[MACE-MPA-0 (machine-learned potential)] LaZnSi (No. 119): Hill shear modulus = 50.81 GPa, modulus of elasticity (Hill average) = 122.6 GPa, stiffness matrix element C11 = 124.5 GPa, stiffness matrix element C12 = 49.38 GPa, stiffness matrix element C13 = 33.41 GPa, stiffness matrix element C33 = 144.4 GPa
[HSE06 hybrid DFT] silver gallium sulfide (AgGaS₂) (No. 156): Hill shear modulus = 18.84 GPa, modulus of elasticity (Hill average) = 52.31 GPa, stiffness matrix element C11 = 102.0 GPa, stiffness matrix element C12 = 71.39 GPa, stiffness matrix element C13 = 47.39 GPa, stiffness matrix element C33 = 176.0 GPa [measured: AgGaS2 (I-42d): shear modulus = 19 GPa, Young's modulus = 52 GPa]
[PET-MAD-S 1.6 (machine-learned potential)] BaZnAl2 (R-3m): Hill shear modulus = 24.73 GPa, modulus of elasticity (Hill average) = 62.05 GPa, stiffness matrix element C11 = 83.35 GPa, stiffness matrix element C12 = 27.17 GPa, stiffness matrix element C13 = 24.59 GPa, stiffness matrix element C33 = 63.52 GPa
[DFT (PBEsol)] CsNaPbF₆ (No. 149): Hill shear modulus = 7.42 GPa, modulus of elasticity (Hill average) = 19.65 GPa, stiffness matrix element C11 = 31.91 GPa, stiffness matrix element C12 = 17.87 GPa
[SevenNet-0 (machine-learned potential)] La₃Rh₂PtSn₃ (No. 189): Hill shear modulus = 19.80 GPa, modulus of elasticity (Hill average) = 55.53 GPa, stiffness matrix element C11 = 113.7 GPa, stiffness matrix element C12 = 77.92 GPa, stiffness matrix element C13 = 87.70 GPa, stiffness matrix element C33 = 119.2 GPa
[MACE-MPA-0+D3(BJ) (machine-learned potential)] AlIn₂Se₃ (No. 1): Hill shear modulus = 14.30 GPa, modulus of elasticity (Hill average) = 35.81 GPa, Hill-averaged Poisson ratio = 0.252
[PET-OMat-S (machine-learned potential)] Li14MnCuO9 (P3): Hill shear modulus = 38.91 GPa, modulus of elasticity (Hill average) = 100.1 GPa, largest normal-mode wavenumber at the simulation cell's Brillouin-zone center = 641.4 cm⁻¹, E_mix (ref. Li₁₄Mn₂O₉ and Li₁₄Cu₂O₉, both P-3) = 3.985 meV/atom, Hill-averaged Poisson ratio = 0.286, polycrystalline longitudinal sound velocity = 7.164 km s⁻¹
[SevenNet-0 (machine-learned potential)] ordered Mg₀.₇₅Zn₀.₂₅Se₀.₁₂₅S₀.₆₂₅Te₀.₂₅ (No. 42): Hill shear modulus = 16.55 GPa, modulus of elasticity (Hill average) = 44.35 GPa, largest normal-mode wavenumber at the simulation cell's Brillouin-zone center = 331.3 cm⁻¹, E_mix (ref. Mg₃ZnSe₃Te and Mg₃ZnS₃Te, both Pmm2) = 4.463 meV/atom, Hill-averaged Poisson ratio = 0.340, polycrystalline longitudinal sound velocity = 4.635 km s⁻¹
[PET-OMat-S (machine-learned potential)] Mg3Lu4Co2 (P2/m): Hill shear modulus = 25.16 GPa, modulus of elasticity (Hill average) = 64.26 GPa, largest normal-mode wavenumber at the simulation cell's Brillouin-zone center = 238.4 cm⁻¹, Hill-averaged Poisson ratio = 0.277, polycrystalline longitudinal sound velocity = 3.351 km s⁻¹, speed of sound (shear waves, polycrystal) = 1.862 km s⁻¹
[PET-OMAD-S (machine-learned potential)] Hf4NbC2N3 (I4mm): Hill shear modulus = 161.8 GPa, modulus of elasticity (Hill average) = 400.8 GPa, stiffness matrix element C11 = 474.0 GPa, stiffness matrix element C12 = 207.2 GPa, stiffness matrix element C13 = 99.41 GPa, stiffness matrix element C33 = 540.0 GPa
[PET-MAD-S 1.6 (machine-learned potential)] NbPtPd₄ (No. 65): Hill shear modulus = 74.33 GPa, modulus of elasticity (Hill average) = 196.0 GPa, Hill-averaged Poisson ratio = 0.318, polycrystalline longitudinal sound velocity = 4.660 km s⁻¹, speed of sound (shear waves, polycrystal) = 2.406 km s⁻¹, θ_D from elastic constants = 322.5 K
[PET-OMAD-S (machine-learned potential)] Mg2Sc2Zr (I4/mmm): Hill shear modulus = 25.03 GPa, modulus of elasticity (Hill average) = 63.68 GPa, stiffness matrix element C11 = 90.68 GPa, stiffness matrix element C12 = 11.88 GPa, stiffness matrix element C13 = 37.75 GPa, stiffness matrix element C33 = 63.34 GPa
[PET-OMat-S (machine-learned potential)] LaHfAs2 (R-3m): Hill shear modulus = 49.87 GPa, modulus of elasticity (Hill average) = 126.9 GPa, stiffness matrix element C11 = 153.5 GPa, stiffness matrix element C12 = 49.54 GPa, stiffness matrix element C13 = 72.86 GPa, stiffness matrix element C33 = 137.4 GPa
[PET-OMat-S (machine-learned potential)] ordered FeTe₀.₂₅Se₀.₇₅S (No. 8): Hill shear modulus = 86.84 GPa, modulus of elasticity (Hill average) = 212.8 GPa, largest normal-mode wavenumber at the simulation cell's Brillouin-zone center = 399.6 cm⁻¹, E_mix (ref. FeSeS and FeTeS, both P2/m) = 16.52 meV/atom, Hill-averaged Poisson ratio = 0.225, polycrystalline longitudinal sound velocity = 6.273 km s⁻¹
[MACE-MPA-0 (machine-learned potential)] ZrPtSi2 (Cmcm): Hill shear modulus = 46.74 GPa, modulus of elasticity (Hill average) = 127.5 GPa, Hill-averaged Poisson ratio = 0.364, polycrystalline longitudinal sound velocity = 5.048 km s⁻¹, speed of sound (shear waves, polycrystal) = 2.335 km s⁻¹, θ_D from elastic constants = 307.1 K
[SevenNet-0+D3(BJ) (machine-learned potential)] Ba₃HfSn₂O₉ (No. 164): Hill shear modulus = 88.50 GPa, modulus of elasticity (Hill average) = 221.4 GPa, stiffness matrix element C11 = 264.9 GPa, stiffness matrix element C12 = 88.78 GPa, stiffness matrix element C13 = 90.56 GPa, stiffness matrix element C33 = 263.7 GPa